Calculated properties

Au3Se4V in P-43m, no. 215 by HSE06 => lattice constant a 6.057 Å, ρ 7.156 g cm⁻³, nearest-neighbor distance averaged over all atoms 2.451 Å, distance from selenium to the closest atom in its first coordination shell 2.389 Å, d_max from Se to its first coordination shell 2.555 Å
MgCd2S3 in I-4m2 by r²SCAN => lattice constant a 4.112 Å, c-axis length 17.35 Å, ρ 3.909 g cm⁻³, nearest-neighbor distance averaged over all atoms 2.498 Å, distance from sulfur to the closest atom in its first coordination shell 2.453 Å, d_max from S to its first coordination shell 2.547 Å